{"formula": "tetragonal (P42/nmc) Hf0.5Zr0.5O2 with Ga on 6.25% of the cation sites and Ta on 6.25% of the cation sites", "case": "stress-free, one quasi-random Hf14Zr14Ga2Ta2O64 cell", "xc": "r2SCAN+rVV10", "remark": "the tetragonal cell is distorted, and is tetragonal only on average", "average Bader charge of Ga [e]": 2.00, "average Bader charge of Hf [e]": 2.73, "average Bader charge of Zr [e]": 2.69, "average Bader charge of Ta [e]": 3.04, "average Bader charge of O [e]": -1.35}
{"formula": "Si0.5Ge0.5(100)-(2×1):H surface with one H bonded to each dimer atom", "case": "recoil ejection of SiH from the surface, kick 25° from the outward normal at a random open azimuth to the group SiH as a whole, which has 3 Si-Ge bonds to the surface and whose Si lies 1.47 Å below the highest atom, 1.22 nm² cell at 0 K", "xc": "r2SCAN molecular dynamics", "remark": "not checked against measurements", "outward translational energy of desorbed SiH (estimated, 8.095 eV recoil) [eV]": 0.08, "outward translational energy of desorbed SiH (estimated, 8.54 eV recoil) [eV]": 0.42, "outward translational energy of desorbed SiH (estimated, 10.4 eV recoil) [eV]": 2.15}
{"formula": "Pt ad-cluster of 3 atoms on Ir(111)", "case": "no chemical reaction with the support", "xc": "RPBE", "remark": "the same calculation in r2SCAN+rVV10 missed its lab check", "energy of the heaped or upright form less the flat-lying form [eV]": 1.21}
{"formula": "NiSi (nickel monosilicide)", "sg": "Pnma", "case": "freestanding (010) thin film (t = 0.67 nm), 4 ML thick", "xc": "RPBE on rescaled r2SCAN geometries", "remark": "not checked against measurements", "E − E_bulk per atom at 0 K [eV/atom]": 0.378, "excess energy per unit nominal surface area at 0 K [J m-2]": 1.65}
{"formula": "3C-silicon carbide", "sg": "F-43m", "case": "O-on-C substitution", "xc": "DD-RSH-CAM", "remark": "this charge state isn't settled", "nearest-neighbor O-Si distance (charge state +2) [Å]": 1.97, "off-center displacement of O (charge state +2) [Å]": 0.02, "nearest-neighbor O-Si distance (charge state +1) [Å]": 1.98, "off-center displacement of O (charge state +1) [Å]": 0.01, "nearest-neighbor O-Si distance (charge state 0) [Å]": 1.97, "off-center displacement of O (charge state 0) [Å]": 0.04}
{"formula": "unpassivated a-InGaZnO4 surface", "case": "reaction H2O → OH* + H* (dissociative adsorption), A_cell = 1.16 nm²", "xc": "HSE06-D3(BJ)//r2SCAN+rVV10", "remark": "r2SCAN+rVV10 missed its lab check on barriers; one patch of a glass that a learned potential made", "forward barrier from the adsorbed state [eV]": 0.07, "relative energy of the TS (separated reactants = 0) [eV]": -1.29, "Ea,rev [eV]": 0.11}
{"formula": "NH3 adsorbed on δ-Ni2Si(100) (b < a < c setting) with Ni termination", "xc": "detailed balance with unit sticking on rev-vdW-DF2", "remark": "this method missed its lab check on binding energies", "log10 of the rate constant for desorption in s⁻¹ at 200 °C": 3.1, "log10 of the rate constant for desorption in s⁻¹ at 300 °C": 5.2, "log10 of the rate constant for desorption in s⁻¹ at 400 °C": 6.6}
{"formula": "gas-phase ion-pair formation e⁻ + Htfac → CF3C(OH)CHC(O)CH2⁺ (rearranged) + H⁻ + e⁻", "case": "parent molecule: trifluoroacetylacetone (enol)", "xc": "B2GP-PLYP-D3(BJ)//ωB97X-D3(BJ)", "remark": "not checked against measurements", "0 K thermochemical limit for the reaction [eV]": 11.78}
{"formula": "amorphous gallium-zinc oxide (1:2 Ga:Zn)", "case": "Zn atom (bonded to 4 O; 3.59 Å from the defect) at an O vacancy holding one H (charge -1; as H on metal; the missing O was bonded to 2 Ga and 1 Zn; nearest metals Zn at 1.6 Å, Ga at 1.8 Å, Zn at 3.0 Å, Ga at 3.2 Å and Zn at 3.3 Å)", "xc": "HSE06 on r2SCAN geometries", "remark": "such values missed their lab check; a learned potential made the glass; metals trap two of the electrons, and in HSE06 such forms are almost never as stable as charge +1; the sign means little, as η is near 1", "QCC C_Q for Zn-67 [MHz]": 19.4}
{"formula": "gaseous MnBr3", "xc": "PBE0-D3(BJ)", "dipole moment [D]": 0.45, "ε_HOMO [eV]": -8.35, "computed ΔE_HOMO-LUMO [eV]": 2.58, "vibrational zero-point energy [kJ/mol]": 6.6, "standard molar entropy at 298 K [J/(mol K)]": 382, "wavenumber of the strongest IR-active mode in the harmonic approximation [cm⁻¹]": 385}
{"formula": "HfZrO4 (HZO)", "sg": "Pc", "case": "Mn interstitial, ordered alloy, lowest-energy configuration along the migration path", "xc": "r2SCAN", "remark": "a rival form or path lies close; not checked against measurements", "V_rel (q = 0) [Å³]": 10.0}
{"formula": "decomposition of the ZnCl adsorbate to Zn and Cl adatoms on ruthenium (0001)", "xc": "harmonic transition-state theory on RPBE//rev-vdW-DF2", "log10 of the forward rate constant in s⁻¹ at 200 °C": 8.0, "log10 of the forward rate constant in s⁻¹ at 300 °C": 8.7, "log10 of the forward rate constant in s⁻¹ at 400 °C": 9.2, "300 °C reverse rate constant per site at unit coverages, log10(k/s⁻¹)": 8.6}
{"formula": "amorphous SiO2 with 4.1 OH per nm²", "case": "HfI4 adsorbed on a full inhibitor layer of butylphosphonic acid (bound by BuPO3H2 + OH* → PC4H10O3* + H2O; 3.4 per nm²), 1.45 nm² cell, gas at 10 Pa", "xc": "transition-state theory on optB88-vdW//r2SCAN+rVV10", "remark": "not checked against measurements; one patch of a glass that a learned potential made; the slab has a lower form; with estimated vibrations", "log10(equilibrium coverage) of the molecularly adsorbed species at 250 °C, as a fraction of sites and with reactions neglected": 0.0}
{"formula": "Cu (copper)", "sg": "Fm-3m", "case": "substitutional Nb solute on the Cu site at a coherent (111) twin boundary", "xc": "PBEsol on r2SCAN geometries", "remark": "not checked against measurements", "segregation energy at the site closest to the fault plane (negative = bound) [eV]": 0.046, "segregation energy at the lowest-energy site near the fault (negative = bound) [eV]": -0.006}
{"formula": "splitting of adsorbed TaNCl2 into adsorbed TaNCl and one chlorine adatom on the nitrogen-terminated (10-11) plane of epsilon-phase TaN", "xc": "RPBE//rev-vdW-DF2", "remark": "this method puts whole depositions too far uphill", "energy of reaction with all species adsorbed separately [eV]": -0.10}
{"formula": "T-phase (P42/nmc) ZrO2 (112) film with 8 layers of metal ions and vacuum on both sides", "case": "Miller indices referred to a 3.6 × 3.6 × 5.2 Å cell, 3 HCl adsorbed per 37 Å² surface cell on each side", "xc": "r2SCAN+rVV10", "remark": "not checked against measurements; it may have no barrier to the lower form; only metastable", "average cation–Cl bond length for surface Cl coordinated to 1 cation [Å]": 2.52, "⟨q_Bader⟩ for surface Cl coordinated by 1 cation [e]": -0.66, "mean cation–Cl bond length for 2-coordinate Cl at the surface [Å]": 2.65, "mean QTAIM charge of surface Cl with 2 nearest-neighbour cations [e]": -0.69, "mean cation–O bond length for 3-coordinate O at the surface [Å]": 2.08, "mean QTAIM charge of surface O with 3 nearest-neighbour cations [e]": -1.29}